Calculated properties

formula, method, r2SCAN plasma frequency [eV], electrical resistivity of a square nanowire 8 nm wide at 300 K (r2SCAN) [μΩ·cm], phonon-limited resistivity at 77 K from the Ziman formula (r2SCAN) [μΩ·cm], phonon-limited (1/ρ)(dρ/dT) at T = 300 K from r2SCAN [% per K], τ_Drude(300 K) [fs], resistivity anisotropy ρ_max/ρ_min (r2SCAN)
C14 YMg2, DFT-r2SCAN, 3.30, 54.8, 7.17, 0.35, 11.2, 1.23